Computed values

NaInNpCl6 [No. 163] | r2SCAN+U | mean Bader charge (Na): 0.89 e | mean Bader charge (In): 0.87 e | mean Bader charge (Np): 2.36 e | mean Bader charge (Cl): -0.69 e
RbAgPdCl6 [No. 149] | r2SCAN+rVV10 | mean Bader charge (Rb): 0.89 e | mean Bader charge (Ag): 0.66 e | mean Bader charge (Pd): 1.06 e | mean Bader charge (Cl): -0.43 e
LaPdSb2 [No. 129] | r2SCAN+rVV10 | mean Bader charge (La): 1.53 e | mean Bader charge (Pd): -0.59 e | mean Bader charge (Sb): -0.47 e
CePr3Pm2N6 [No. 12] | r2SCAN meta-GGA | mean Bader charge (Ce): 1.92 e | mean Bader charge (Pr): 1.78 e | mean Bader charge (Pm): 1.81 e | mean Bader charge (N): -1.81 e
C10H10Cl2N2O [P-1] | r2SCAN+rVV10 | mean Bader charge (C): 0.24 e | mean Bader charge (H): 0.10 e | mean Bader charge (O): -1.23 e | mean Bader charge (N): -0.88 e | mean Bader charge (Cl): -0.24 e
Li3ScI6 [No. 5] | r2SCAN+rVV10 | mean Bader charge (Li): 0.91 e | mean Bader charge (Sc): 1.82 e | mean Bader charge (I): -0.76 e
CaYCuAs2 [No. 186] | r2SCAN meta-GGA | mean Bader charge (Ca): 1.44 e | mean Bader charge (Y): 1.82 e | mean Bader charge (Cu): -0.12 e | mean Bader charge (As): -1.57 e
Ti2ON2 [No. 1] | r2SCAN meta-GGA | mean Bader charge (Ti): 2.16 e | mean Bader charge (O): -1.29 e | mean Bader charge (N): -1.52 e
Sc6SbSe3 [P21/m] | r2SCAN meta-GGA | mean Bader charge (Sc): 1.23 e | mean Bader charge (Sb): -2.16 e | mean Bader charge (Se): -1.74 e
CuAg4S2 [R-3m] | r2SCAN meta-GGA | mean Bader charge (Cu): 0.37 e | mean Bader charge (Ag): 0.26 e | mean Bader charge (S): -0.71 e
Na2MnTiF8 [Cmmm] | r2SCAN+U | mean Bader charge (Na): 0.91 e | mean Bader charge (Mn): 1.65 e | mean Bader charge (Ti): 2.59 e | mean Bader charge (F): -0.76 e
C22H12S2 [No. 1] | r2SCAN+rVV10 | mean Bader charge (C): -0.06 e | mean Bader charge (H): 0.06 e | mean Bader charge (S): 0.26 e
Ca2MgPt4Sn3 [No. 115] | r2SCAN meta-GGA | mean Bader charge (Ca): 1.47 e | mean Bader charge (Mg): 1.57 e | mean Bader charge (Pt): -1.46 e | mean Bader charge (Sn): 0.44 e
ordered TiFeCoGa0.5Al0.5 [No. 115] | r2SCAN meta-GGA | mean Bader charge (Ti): 1.36 e | mean Bader charge (Fe): -1.01 e | mean Bader charge (Co): -1.27 e | mean Bader charge (Ga): -0.02 e | mean Bader charge (Al): 1.85 e
Cr2O3 [No. 60] | r2SCAN+U | mean Bader charge (Cr): 1.86 e | mean Bader charge (O): -1.24 e
AlAsSe4 [C2/c] | r2SCAN+rVV10 | mean Bader charge (Al): 2.23 e | mean Bader charge (As): 0.64 e | mean Bader charge (Se): -0.72 e
Mg3NiRu2Sn3 [No. 189] | r2SCAN meta-GGA | mean Bader charge (Mg): 1.57 e | mean Bader charge (Ni): -1.69 e | mean Bader charge (Ru): -1.18 e | mean Bader charge (Sn): -0.22 e
RuO(SO4) [No. 15] | r2SCAN meta-GGA | mean Bader charge (Ru): 1.98 e | mean Bader charge (S): 4.09 e | mean Bader charge (O): -1.21 e
RbSrSbS4 [P21/m] | r2SCAN+rVV10 | mean Bader charge (Rb): 0.85 e | mean Bader charge (Sr): 1.57 e | mean Bader charge (Sb): 1.63 e | mean Bader charge (S): -1.01 e
Mg3Zr5 [Pmm2] | r2SCAN meta-GGA | mean Bader charge (Mg): 1.00 e | mean Bader charge (Zr): -0.58 e
Sr2IrAl [No. 160] | r2SCAN+rVV10 | mean Bader charge (Sr): 0.94 e | mean Bader charge (Ir): -3.26 e | mean Bader charge (Al): 1.37 e
Mg3Ag4Al4 [No. 71] | r2SCAN meta-GGA | mean Bader charge (Mg): 1.54 e | mean Bader charge (Ag): -2.27 e | mean Bader charge (Al): 1.11 e
TiPN3 [No. 2] | r2SCAN meta-GGA | mean Bader charge (Ti): 2.15 e | mean Bader charge (P): 3.54 e | mean Bader charge (N): -1.90 e
Y2CoRhB2N2 [No. 115] | r2SCAN meta-GGA | mean Bader charge (Y): 1.95 e | mean Bader charge (Co): -0.09 e | mean Bader charge (Rh): -0.69 e | mean Bader charge (B): 0.54 e | mean Bader charge (N): -2.10 e